Simulation summary

At the LDA level, a (110)-oriented surface of NbTiSi$_4$ [F222] (4.1 Å slab) shows a work function Φ of 4.4 eV.

According to GGA-PBEsol, the (010) surface of HfTiSi4 [Amm2] (5.4 Å film) has a work function Φ of 4.5 eV.

According to PBE+D3(BJ), a (001)-oriented film of copper (around 7 angstroms thick, outermost copper swapped out for aluminum) has a work function Φ of 4.5 eV.

At the GGA-PBE level, ordered Ge$_{0.25}$Si$_{0.75}$ [P2/m] shows a mean Ge–neighbor distance (4 nearest neighbors) of 2.425 Å.